First-principles data

1. second intermediate in the aqueous oxidation of the Si-Si bond of SiHF-Si on an edge of a ten-atom cage cut from silicon and capped with H, as on a (100) face (a cluster model of silicon) by H2O2 with F⁻, 3 further explicit waters, etchant at 1 mol/L, its parts already together, multistep oxidation; at this point: adduct: ωB97M-V/SMD//B3LYP-D4 Si-Si Wiberg bond order (bond to the leaving group) 0.92, intrinsic atomic orbital charge on the central Si 0.77 e, intrinsic atomic orbital charge on the leaving Si -0.01 e, Si-O Wiberg bond order (new bond) 0.40
2. second transition state in the aqueous cleavage of the Si-Si bond of SiF3-SiH2PH2 (a cluster model of phosphorus-doped silicon) by water, 3 further explicit waters, in pure water, associative path; at this point: Si-Si breaks and H transfer: ωB97M-V/SMD//B3LYP-D4 Si-Si Wiberg bond order (bond to the leaving group) 0.17, intrinsic atomic orbital charge on the central Si 2.06 e, intrinsic atomic orbital charge on the leaving Si -0.18 e
3. first transition state in the aqueous cleavage of the Si-Si bond of SiH2F-SiH3 (a cluster model of silicon) by HF2⁻ with NH4⁺, 3 further explicit waters, etchant at 1 mol/L, its parts already together, associative path; at this point: Si-F forms and 2 H transfers: ωB97M-V/SMD//B3LYP-D4 Si-Si Wiberg bond order (bond to the leaving group) 0.98, intrinsic atomic orbital charge on the central Si 0.89 e, intrinsic atomic orbital charge on the leaving Si 0.36 e, Si-F Wiberg bond order (forming bond) 0.13
4. first transition state in the aqueous cleavage of the Si-Si bond of Si(OH)3-Si(SiH3)2GeH3 (a cluster model of SiGe) by OH⁻, 3 further explicit waters, etchant at 1 mol/L, associative path; at this point: Si-O forms and H transfer: ωB97M-V/SMD//B3LYP-D4 Si-Si Wiberg bond order (bond to the leaving group) 0.85, intrinsic atomic orbital charge on the central Si 1.56 e, intrinsic atomic orbital charge on the leaving Si -0.22 e, Si-O Wiberg bond order (forming bond) 0.22